Compound & Symmetry & System & Theory & Remark & Result \\
\hline
Bi$_{2}$Se$_{3}$ & C2/m & interstitial H & a hydrogen-like model (on r2SCAN+rVV10's band mass) & a hydrogen-like estimate & donor level below the CBM (DD-RSH-CAM) 0.00 eV; depth of the deepest CTL from the closest band edge (DD-RSH-CAM functional) 0.00 eV \\
B-Ta$_{2}$O$_{5}$ & C2/c & Ta-site Li & the study of a defect in DD-RSH-CAM (with r2SCAN's lattice and size correction) & - & donor level below the CBM (DD-RSH-CAM) 3.47 eV; DD-RSH-CAM acceptor transition level of the defect relative to the valence band maximum 2.23 eV; depth of the deepest CTL from the closest band edge (DD-RSH-CAM functional) 2.70 eV \\
BiIn$_{2}$Se$_{4}$I & Pnma & interstitial Ca & the study of a defect in DD-RSH-CAM (with r2SCAN+rVV10's lattice and size correction) & - & donor level below the CBM (DD-RSH-CAM) 0.20 eV; depth of the deepest CTL from the closest band edge (DD-RSH-CAM functional) 0.20 eV \\
TeF$_{4}$ & P2$_{1}$2$_{1}$2$_{1}$ & interstitial Cl & the study of a defect in DD-RSH-CAM (with r2SCAN+rVV10's lattice and size correction) & - & donor level below the CBM (DD-RSH-CAM) 4.63 eV; DD-RSH-CAM acceptor transition level of the defect relative to the valence band maximum 3.75 eV; depth of the deepest CTL from the closest band edge (DD-RSH-CAM functional) 3.75 eV \\
ScGa7N8 & Cm & interstitial H & the study of a defect in DD-RSH-CAM (with r2SCAN's lattice and size correction) & - & donor level below the CBM (DD-RSH-CAM) 0.33 eV; DD-RSH-CAM acceptor transition level of the defect relative to the valence band maximum 3.43 eV; depth of the deepest CTL from the closest band edge (DD-RSH-CAM functional) 0.33 eV; E$_{f}$(H_i⁺) at the VBM (DD-RSH-CAM, relative to H$_{2}$ gas) -1.24 eV \\
TiSiO$_{4}$ & F$\bar{4}$3m & Ti-site Al & the study of a defect in DD-RSH-CAM (with r2SCAN's lattice and size correction) & - & donor level below the CBM (DD-RSH-CAM) 7.17 eV; DD-RSH-CAM acceptor transition level of the defect relative to the valence band maximum 3.55 eV; depth of the deepest CTL from the closest band edge (DD-RSH-CAM functional) 3.55 eV \\
In$_{4}$Sn$_{3}$O$_{12}$ & P$\bar{1}$ & In-site Ag & the study of a defect in DD-RSH-CAM (in r2SCAN's lattice) & - & donor level below the CBM (DD-RSH-CAM) 1.98 eV; DD-RSH-CAM acceptor transition level of the defect relative to the valence band maximum 2.18 eV; depth of the deepest CTL from the closest band edge (DD-RSH-CAM functional) 1.85 eV \\
Sn$_{3}$O$_{4}$ & P2$_{1}$/c & interstitial As & the study of a defect in DD-RSH-CAM (with r2SCAN+rVV10's lattice and size correction) & - & donor level below the CBM (DD-RSH-CAM) 1.58 eV; DD-RSH-CAM acceptor transition level of the defect relative to the valence band maximum 1.90 eV; depth of the deepest CTL from the closest band edge (DD-RSH-CAM functional) 1.33 eV \\
In7AlAs8 & F-43m & Ga on As's site & the study of a defect in DD-RSH-CAM (with r2SCAN+rVV10's lattice and size correction) & - & donor level below the CBM (DD-RSH-CAM) 0.46 eV; DD-RSH-CAM acceptor transition level of the defect relative to the valence band maximum 0.72 eV; depth of the deepest CTL from the closest band edge (DD-RSH-CAM functional) 0.33 eV \\
GaAlP2 & P-4m2 & interstitial Mn & the study of a defect in DD-RSH-CAM (on r2SCAN's structures) & - & donor level below the CBM (DD-RSH-CAM) 0.10 eV; depth of the deepest CTL from the closest band edge (DD-RSH-CAM functional) 0.52 eV \\
Ag$_{2}$HgSiTe$_{3}$Se & Cm & vacant Si site & the study of a defect in DD-RSH-CAM (with r2SCAN+rVV10's lattice and size correction) & - & donor level below the CBM (DD-RSH-CAM) 1.04 eV; DD-RSH-CAM acceptor transition level of the defect relative to the valence band maximum 0.93 eV; depth of the deepest CTL from the closest band edge (DD-RSH-CAM functional) 0.14 eV \\
SbAs3Se6 & P21/m & interstitial As & a hydrogen-like model (on r2SCAN+rVV10's band mass) & a hydrogen-like estimate & donor level below the CBM (DD-RSH-CAM) 0.00 eV \\